DFT results

crystal	space group	case	method	result	experiment
ordered CdS0.8Te0.2	R3m, rhombohedral	-	PET-MAD-S 1.6 (machine-learned potential)	GH 14.80 GPa; Hill Young's modulus EH 40.71 GPa; single-crystal elastic constant C11 75.84 GPa; single-crystal elastic constant C12 47.30 GPa; single-crystal elastic constant C13 40.36 GPa; single-crystal elastic constant C33 82.99 GPa	-
rock-salt strontium oxide	-	biaxially strained by +0.8% in the (001) plane	r²SCAN+D3(BJ)-ATM	ε(0) 17.3	unstrained SrO (rocksalt, Fm-3m): static permittivity = 13.1
Pt2AuLi3	P4/mmm, tetragonal	under an applied pressure of 3 GPa	LDA	near-Fermi-level density of states (DOS, window half-width ≈ 0.2 eV) 0.316 states/eV per atom	-
RbNa2SbO4	I-42m, tetragonal	biaxially strained by +1% in the (001) plane	r2SCAN	average volume per atom 17.1 A^3/atom	-